Calculated properties

We ran PBEsol on CaMgIn [P4/nmm] (remark: doubtful) and found that its average DOS within approximately ±0.2 eV of the Fermi level is 0.426 states/eV per atom.
We ran MVS on a (100) film of La3B2N4 (about 7 Å thick, with Y for the outermost La) and found that its average DOS within approximately ±0.2 eV of the Fermi level is 0.293 states/eV per atom.
We ran HSE06 on the (10-10) surface of LaY2In6 [P6/mmm] (14.7 Å film) (remark: doubtful) and found that its average DOS within approximately ±0.2 eV of the Fermi level is 0.469 states/eV per atom.
When a (100) slab of Pd<sub>5</sub>Se [C2/m] (7.7 Å thick) is calculated with OFR2, the average DOS within approximately ±0.2 eV of the Fermi level is 0.925 states/eV per atom.
We ran r²SCAN on a (11-20) slab of Ta<sub>2</sub>V<sub>2</sub>CN<sub>3</sub> [P3m1] (4.7 Å thick) and found that its average DOS within approximately ±0.2 eV of the Fermi level is 0.415 states/eV per atom.
We ran PBEsol on MoRh<sub>4</sub> [I4/m] and found that its average DOS within approximately ±0.2 eV of the Fermi level is 1.157 states/eV per atom, its VRH shear modulus G is 157.1 GPa, its Hill Young's modulus E<sub>H</sub> is 400.8 GPa, its elastic stiffness c11 is 483.4 GPa, its elastic stiffness c12 is 178.3 GPa and its elastic stiffness c13 is 227.5 GPa.
When a (110) slab of MoRu<sub>3</sub>Al<sub>2</sub> [P4/mmm] (8.4 Å thick) is calculated with vdW-DF3-opt2, the average DOS within approximately ±0.2 eV of the Fermi level is 0.682 states/eV per atom.
When a (100) film of NbPd (about 9 Å thick (on the ordered crystal's own axes), with Hf for the outermost Nb) is calculated with HSE06, the average DOS within approximately ±0.2 eV of the Fermi level is 0.509 states/eV per atom.
We ran WC on a (100) slab of MgLaCuGa<sub>2</sub> [I-4m2] (4.3 Å thick) and found that its average DOS within approximately ±0.2 eV of the Fermi level is 0.873 states/eV per atom.
We ran PBEsol on Mg4Au2In [R-3m] and found that its average DOS within approximately ±0.2 eV of the Fermi level is 0.356 states/eV per atom.
When a (110) slab of Ti<sub>3</sub>Ru<sub>2</sub>Cu [P4/mmm] (8.6 Å thick) is calculated with r²SCAN+SOC, the average DOS within approximately ±0.2 eV of the Fermi level is 0.825 states/eV per atom.
We ran HSE06 on the (10-11) surface of Nb6Cr7 [R-3m] (12.5 Å film) and found that its average DOS within approximately ±0.2 eV of the Fermi level is 0.669 states/eV per atom.
We ran r²SCAN on a (001) slab of ScPdSi [Pnma] (7.5 Å thick) and found that its average DOS within approximately ±0.2 eV of the Fermi level is 0.781 states/eV per atom.
When the (001) surface of NbNiSi [Pnma] (7.0 Å film) is calculated with vdW-DF-cx, the average DOS within approximately ±0.2 eV of the Fermi level is 0.969 states/eV per atom.
When a (11-20)-oriented film of platinum monoboride (ca. 9 Å thick, outermost platinum exchanged for nickel) is calculated with vdW-DF2, the average DOS within approximately ±0.2 eV of the Fermi level is 0.232 states/eV per atom.
We ran HSE06 on a (11-20) slab of RuIrPd [P3m1] (4.1 Å thick) and found that its average DOS within approximately ±0.2 eV of the Fermi level is 0.747 states/eV per atom.
We ran PBEsol on a (001) slab of PtPd<sub>2</sub>Cu [Cmcm] (3.8 Å thick) and found that its average DOS within approximately ±0.2 eV of the Fermi level is 1.501 states/eV per atom.
When a (001) slab of Sc<sub>2</sub>W<sub>2</sub>C<sub>3</sub> [C2/m] (10.3 Å thick) is calculated with vdW-DF3-opt1, the average DOS within approximately ±0.2 eV of the Fermi level is 0.656 states/eV per atom.
We ran HSE06 on Y<sub>2</sub>Ni<sub>6</sub>B [Fm-3m] (remark: doubtful: the average over energy may be far from the value at the Fermi level itself, and can even change the other way) and found that its average DOS within approximately ±0.2 eV of the Fermi level is 0.662 states/eV per atom.
When a (11-20) slab of CoNi<sub>2</sub>Zn [R-3m] (7.5 Å thick) is calculated with r²SCAN, the average DOS within approximately ±0.2 eV of the Fermi level is 0.813 states/eV per atom, the spin polarization near the Fermi level is -64.76 % and the maximum spin magnetic moment on a single atom is 2.093 μ_B.
When ScRh3 [Pm-3m] is calculated with LDA, the average DOS within approximately ±0.2 eV of the Fermi level is 0.936 states/eV per atom and the Fermi-surface average of v<sub>F</sub> is 3.937 10⁵ m/s.
When a (001) slab of Mg<sub>2</sub>Sc<sub>2</sub>Zr [I4/mmm] (11.0 Å thick) is calculated with HSE06, the average DOS within approximately ±0.2 eV of the Fermi level is 0.667 states/eV per atom.
We ran MS-B86bl on a (001) slab of Ti<sub>2</sub>NbSn [Cmcm] (7.1 Å thick) and found that its average DOS within approximately ±0.2 eV of the Fermi level is 1.216 states/eV per atom.
We ran LDA on FeIrPt6 (100) [I4/mmm] (9.6 Å thick film) and found that its average DOS within approximately ±0.2 eV of the Fermi level is 1.158 states/eV per atom, its spin polarization near the Fermi level is 12.19 % and its maximum spin magnetic moment on a single atom is 3.289 μ_B.